DFT results

compound  system  functional  remark  result
amorphous MgAl2O4  one Ar atom, at one cell's bottleneck, in a ring of 4 Al, 1 Mg and 5 O atoms, centred 1.36 Å from the nearest atom of the undisturbed glass, closest contact Ar to O 2.37 Å, at the transition state  r2SCAN+rVV10  a learned potential made the glass; bonds of the glass change; a lower path may be missing  highest harmonic vibrational wavenumber of the guest in the rigid glass 370 cm⁻¹; 2nd highest harmonic eigenfrequency of the guest with the glass immobilised 240 cm⁻¹
hydroxyl-covered hexagonal La2O3(0001) bearing 10.0 OH groups per square nanometer  I atom (in H2ISi; bonded to Si) of reacted SiH2I2 (split into H2ISi (on O) and I (on La)), surface coverage 0.83 nm⁻²  r2SCAN on r2SCAN+rVV10 geometries  one of several forms of this termination; the surface is metastable, as it has a lower form; other products may be lower  initial-state Bader charge of I (no core hole) -0.62 e
HfO2 (amorphous) on MoS2 (monolayer)  O vacancy with added F (charge +1; 1.0 Å into the amorphous HfO2 from the interface; nearest its centre are F at 0.0 Å, Hf at 2.1 Å and Hf at 2.2 Å) in a stack  PBEsol on HSE06+D3(BJ) geometries  atoms' shifts narrowly missed their lab check; one small model of the interface  initial-state O 1s core-level shift (CLS) in binding energy due to the defect for a single atom at 3.8 Å from its centre (higher in value of 2 inequivalent sites there) 0.38 eV; defect-induced initial-state O 1s core-level shift for one atom 4.0 Å from the defect center 0.16 eV
Hf(NH)F3* fragmentation step giving HfF3* + NH* on a HfN(100) slab with an Hf/N mixed termination  -  optB88-vdW//rev-vdW-DF2  this method puts whole depositions too far uphill  reaction energy E_rxn, non-interacting separate adsorbates 1.82 eV
β-Si3N4(0001) with NH2 at 6.0 × 10¹⁴ cm⁻² and NH at 6.0 × 10¹⁴ cm⁻²  reaction N-H* + Si2H6 → N-SiH2(SiH3)* + H2 (first ligand exchange), simulation box cross-sectional area: 1.50 nm2  HSE06-D3(BJ)//r2SCAN+rVV10 with a ωB97M-V cluster correction  not checked against measurements  adsorption energy prior to reaction (negative values indicate binding) -0.43 eV; E_rxn (non-interacting reactants to non-interacting products) -0.74 eV; reaction energy ΔEr before product desorption, referenced to the separated reactants -0.80 eV; energy of desorption of the volatile reaction product 0.06 eV
zinc blende gallium antimonide  Te–Si defect pair (Te(Sb)–Si(Sb)), charge 0, Cs symmetry, local vibrational mode: the highest of 3  r2SCAN  -  harmonic frequency 362 cm⁻¹; harmonic vibrational frequency (64-site supercell, single k-point) 361 cm⁻¹; harmonic wavenumber for ²⁸Si → ³⁰Si isotopic substitution at the Si atom of the defect 352 cm⁻¹
dissociation of adsorbed SiH2I2 into SiHI2* and H* on Si-terminated NbSi2(10-12) bearing 3.9 N(CH3)2 per nm²  slab area 1.53 × 10⁻¹⁴ cm² per cell  rev-vdW-DF2  this method missed its lab check on clean surfaces' barriers; the surface itself rearranges; a bond is so stretched that an adsorbate may be little more than its pieces; the layer rearranges into a higher form than its reference, and a lower one may exist; an adsorbed state may be short-lived; only an estimate, as no saddle converged  reverse barrier referenced to the products adsorbed separately 1.20 eV
hydroxylated anatase TiO2(001) at a terminal OH coverage of 4.7 nm⁻²  C atom (in C6H15O3Ti; bonded to 3 H and C; one of 3 alike) of the adsorbed product of the step O-H* + Ti(OEt)4 → O-Ti(OEt)3* + EtOH, surface coverage 0.78 nm⁻²  r2SCAN on r2SCAN+rVV10 geometries  the real surface's full reconstruction is left out; the product may have lower forms  initial-state Bader charge of C (no core hole) -0.02 e; Bader charge on core-ionised C, counting the hole's positive charge -1.08 e; core-hole-induced increase in the adsorbate's Bader electron count (overestimates CT) 0.11; initial-state ΔBE(C 1s) range across like atoms (max − min) 0.13 eV